compound	space group	method	remark	ω_max(Γ) [1/cm]
BaYSe2F	P4/mmm	r²SCAN	without LO-TO splitting	429